{"compound": "Ag1 Cr4 Te8 Zn1", "space_group": "F-43m", "method": "r2SCAN", "computed E_gap [eV]": 0.00}
{"compound": "Ag3 Ga9 Sr1", "space_group": "P-1", "system": "neutral v(Ga) defect (site 4 of 5), 26-atom cell", "method": "r2SCAN", "remark": "doubtful: a label or description may not fit the structure that was computed", "density of electronic states g(E) within roughly 0.4 eV on either side of the Fermi level [states/eV per atom]": 0.308}
{"compound": "Co3 Ni2", "space_group": "R-3m", "system": "(10-11) face, 6.3 Å film", "method": "PBEsol", "density of electronic states g(E) within roughly 0.2 eV on either side of the Fermi level [states/eV per atom]": 1.323, "spin polarization near the Fermi level [%]": -76.50, "largest atomic spin magnetic moment [μ_B]": 1.873}
{"compound": "HfSnPtSe6", "system": "neutral Se-on-Pt antisite in a sheet, 36-atom cell", "method": "r2SCAN", "IP [eV]": 6.17}
{"compound": "Cu4 Dy1 In1", "space_group": "F-43m", "system": "Ag(In) defect, 1 in 4", "method": "PBEsol", "remark": "doubtful: the run may have ended in a false, metastable or unconverged electronic or spin state", "substitution energy E_sub [eV]": 0.21}
{"compound": "LaCrF6", "space_group": "Fm-3m", "system": "(001) surface, 8.4 Å film", "method": "PBEsol", "largest atomic spin magnetic moment [μ_B]": 2.364}
{"compound": "Li1 Y3", "space_group": "P63/mmc", "method": "PET-OMat-S (machine-learned potential)", "volume per atom [Å³/atom]": 29.8}
{"compound": "Al1 In1 N3 Sc1", "space_group": "C2/c", "method": "PET-OMat-S (machine-learned potential)", "lowest zone-centre optic mode frequency (negative when imaginary) [cm^-1]": -111.8}
{"compound": "As2 Se1 Te2", "space_group": "R-3m", "system": "nanosheet, 1 layer", "method": "HSE03", "IP [eV]": 5.06}
{"compound": "Au1 Cu1 Sn1", "space_group": "F-43m", "system": "(110) face, 8.6 Å film", "method": "r²SCAN+SOC", "remark": "doubtful", "WF [eV]": 4.59}
{"compound": "Ba1 Se2 Zn1", "space_group": "P42/m", "method": "PBEsol", "computed E_gap [eV]": 1.90}
{"compound": "AgBC4N4", "space_group": "P-43m", "system": "Cu substituting for B, 1 in 4", "method": "PBEsol", "substitution energy E_sub [eV]": 3.92}